the study of a defect (r2SCAN+rVV10, against HSE06's band edges) gives a substitutional phosphorus impurity at the sulfur site in Li3AlS3 (C2/c) a defect's formation energy in mid-gap, under the growth that favours it of 0.73 eV.
the study of a defect (r2SCAN+rVV10, against HSE06's band edges) predicts that a hydrogen interstitial in PbHfSe3 (Pnma) has a defect's formation energy in mid-gap, under the growth that favours it of 1.40 eV.
the study of a defect (r2SCAN+rVV10, against HSE06's band edges) gives a hydrogen interstitial in LiSrCuSe2 (Pnma) a defect's formation energy in mid-gap, under the growth that favours it of 1.93 eV and a formation energy of interstitial H⁺ at the valence-band top of 1.26 eV.
the study of a defect (r2SCAN+rVV10, against HSE06's band edges) predicts that a hydrogen interstitial in rubidium lead tribromide (Pnma) has a defect's formation energy in mid-gap, under the growth that favours it of 2.15 eV and a formation energy of interstitial H⁺ at the valence-band top of 0.79 eV.